Calculated properties

Rb$_{Cs}^{0}$ in CsRbMg$_{2}$Bi$_{2}$ (P4mm, no. 99) (supercell size: 48 atoms, reference: pure elements) was studied in WC (remark: doubtful: it includes the strain energy of another functional's geometry), where its formation enthalpy equals 0.19 eV.
V$_{P}^{0}$ in CaCdPH (P6$_{3}$mc, no. 186) (supercell size: 32 atoms, reference: pure elements) was studied in PET-OMat-S (machine-learned potential), where its formation enthalpy equals 1.98 eV.
In$_{Al}^{0}$ (next to 2 As and 2 Sb) in In$_{2}$AlAsSb$_{2}$ (Pm, no. 6) (supercell size: 24 atoms, reference: pure elements) was studied in vdW-DF2 (remark: doubtful: it includes the strain energy of another functional's geometry), where its formation enthalpy equals 0.94 eV.
Within r²SCAN, Cd$_{Mg}^{0}$ (6-fold site) in Mg$_{3}$CdSn$_{2}$O$_{8}$ (Imm2, no. 44) (supercell size: 28 atoms, reference: pure elements) is found to have a formation enthalpy of 3.91 eV.
Within HSE06, V$_{Ba}^{0}$ in NaBa$_{3}$IrO$_{6}$ (R-3c, no. 167) (supercell size: 44 atoms, reference: pure elements) (remark: doubtful: it includes the strain energy of another functional's geometry) is found to have a formation enthalpy of 5.64 eV.
Within PET-OMat-S (machine-learned potential), a neutral Pt vacancy (site 2 of 4) in MoPt9In2 (P4/mmm) (24-atom cell, from the pure elements) is found to have a formation enthalpy of 0.71 eV.
C$_{i}^{0}$ in Hf$_{2}$TiGe$_{2}$ (P4/mbm, no. 127) (supercell size: 30 atoms, reference: pure elements) was studied in PET-MAD-S 1.6 (machine-learned potential), where its formation enthalpy equals -1.19 eV.
V$_{Ru}^{0}$ (next to 8 Al) in RuCoAl$_{2}$ (Pmm2, no. 25) (supercell size: 24 atoms, reference: pure elements) was studied in PET-OMat-S (machine-learned potential), where its formation enthalpy equals 1.36 eV.
Within GGA-PBEsol, W$_{Mo}^{0}$ (14-fold site) in Ta$_{3}$WMo$_{2}$N$_{4}$ (P4mm, no. 99) (supercell size: 40 atoms, reference: pure elements) (remark: doubtful) is found to have a formation enthalpy of 0.34 eV.
Within HSE06, a neutral Ta vacancy in Ca3ZrTa3N8 (R-3m) (30-atom cell, from the pure elements) (remark: doubtful: it includes the strain energy of another functional's geometry) is found to have a formation enthalpy of 10.90 eV.
Sn$_{As}^{0}$ (site 1 of 2) in Sn$_{2}$AsTe (P-3m1, no. 164) (supercell size: 36 atoms, reference: pure elements) was studied in HSE06 (remark: doubtful: it includes the strain energy of another functional's geometry), where its formation enthalpy equals 0.29 eV.
Within optB86b-vdW, V$_{Si}^{0}$ (site 14 of 14) in ordered Sn$_{0.0625}$Ge$_{0.0625}$Si$_{0.875}$ (R3m, no. 160) (supercell size: 48 atoms, reference: pure elements) (remark: doubtful: it includes the strain energy of another functional's geometry) is found to have a formation enthalpy of 0.94 eV.
Within PET-OMat-S (machine-learned potential), P$_{Ga}^{0}$ (site 4 of 5) in Ga$_{5}$Al$_{2}$P$_{7}$ (R3m, no. 160) (supercell size: 42 atoms, reference: pure elements) is found to have a formation enthalpy of 2.59 eV.
V$_{In}^{0}$ in CaCu$_{2}$In (Pmma, no. 51) (supercell size: 32 atoms, reference: pure elements) was studied in MACE-MPA-0 (machine-learned potential), where its formation enthalpy equals 1.20 eV.
Within r2SCAN+rVV10, V$_{Co}^{0}$ (site 3 of 3) in Y$_{2}$FeCo$_{3}$Si$_{4}$ (P-4m2, no. 115) (supercell size: 40 atoms, reference: pure elements) is found to have a formation enthalpy of 1.76 eV.
Within r2SCAN+D3(BJ)-ATM, Sb$_{Bi}^{0}$ in Li$_{2}$BiSbTe$_{4}$ (P2/m, no. 10) (supercell size: 32 atoms, reference: pure elements) (remark: doubtful: it includes the strain energy of another functional's geometry) is found to have a formation enthalpy of 0.44 eV.
A neutral In-on-Al antisite in In2Ga3AlAs6 (Pmm2) (48-atom cell, from the pure elements) was studied in GGA-PBEsol, where its formation enthalpy equals 0.55 eV.
A neutral Nb-on-Sn antisite (4-fold site) in Nb4Pt5Sn5 (I-4) (28-atom cell, from the pure elements) was studied in r2SCAN+D3(BJ) (remark: doubtful: it includes the strain energy of another functional's geometry), where its formation enthalpy equals 3.05 eV.
Within r2SCAN+rVV10, V$_{Ni}^{0}$ (site 2 of 3) in Y$_{2}$Ni$_{4}$CuAs$_{3}$ (P-4m2, no. 115) (supercell size: 30 atoms, reference: pure elements) is found to have a formation enthalpy of 0.56 eV.
As$_{In}^{0}$ (site 4 of 4) in In$_{6}$PAs$_{5}$ (R3, no. 146) (supercell size: 48 atoms, reference: pure elements) was studied in PET-OMat-S (machine-learned potential), where its formation enthalpy equals 1.38 eV.
A neutral Pt-on-Co antisite in TiCoPtAl (R3m) (32-atom cell, from the pure elements) was studied in r²SCAN, where its formation enthalpy equals -0.04 eV.
Within r²SCAN, V$_{Al}^{0}$ in MgCu2-type ScAl$_{2}$ (24-atom supercell, Sc-rich conditions) is found to have a formation enthalpy of 1.28 eV.
Vac$_{Mo}^{0}$ in V$_{2}$MoRu$_{3}$ (P4/mmm, no. 123) (supercell size: 24 atoms, reference: pure elements) was studied in r²SCAN, where its formation enthalpy equals 2.08 eV.
F$_{i}^{0}$ in CrAuF$_{6}$ (R-3, no. 148) (supercell size: 32 atoms, reference: pure elements) was studied in r²SCAN (remark: doubtful), where its formation enthalpy equals 0.11 eV.
Within OFR2, V$_{Si}^{0}$ (site 3 of 6) in Si$_{8}$C$_{7}$Ge (Pmm2, no. 25) (supercell size: 64 atoms, reference: pure elements) (remark: doubtful: it includes the strain energy of another functional's geometry) is found to have a formation enthalpy of 5.50 eV.
Within HSE06, Hf$_{Rh}^{0}$ in Hf$_{2}$ZrRh (P4/mmm, no. 123) (supercell size: 32 atoms, reference: pure elements) (remark: doubtful: it includes the strain energy of another functional's geometry) is found to have a formation enthalpy of 3.57 eV.
Sc$_{In}^{0}$ (site 3 of 4) in ScIn$_{4}$GaN$_{6}$ (Cm, no. 8) (supercell size: 36 atoms, reference: pure elements) was studied in LDA (remark: doubtful: it includes the strain energy of another functional's geometry), where its formation enthalpy equals -3.46 eV.
Within r2SCAN+rVV10, V$_{Se}^{0}$ (site 3 of 4) in Ta$_{2}$WSe$_{4}$Te$_{2}$ (P3m1, no. 156) (supercell size: 36 atoms, reference: pure elements) (remark: doubtful: the cells may differ in a second way, such as a distortion that only some of them made, so their differences needn't come from the stated change) is found to have a formation enthalpy of 2.48 eV.
V$_{Si}^{0}$ (next to 4 Si) in ordered Ge$_{2.5}$Si$_{2.5}$C (P3m1, no. 156) (supercell size: 36 atoms, reference: pure elements) was studied in HSE06 (remark: doubtful: it includes the strain energy of another functional's geometry), where its formation enthalpy equals 3.00 eV.
Within SCAN, Mg$_{Pt}^{0}$ (next to 4 Mo and 8 Pt) in MgMoPt$_{6}$ (P4/mmm, no. 123) (supercell size: 32 atoms, reference: pure elements) (remark: doubtful: it includes the strain energy of another functional's geometry) is found to have a formation enthalpy of -0.58 eV.
Within r2SCAN+rVV10, W$_{i}^{0}$ in W$_{3}$MoS$_{7}$Se (Pm, no. 6) (supercell size: 24 atoms, reference: pure elements) (remark: doubtful: the cells may differ in a second way, such as a distortion that only some of them made, so their differences needn't come from the stated change) is found to have a formation enthalpy of 3.94 eV.
Within GGA-PBEsol, Zn$_{Mg}^{0}$ in MgHgZn$_{2}$Te$_{4}$ (R3m, no. 160) (supercell size: 32 atoms, reference: pure elements) is found to have a formation enthalpy of 0.83 eV.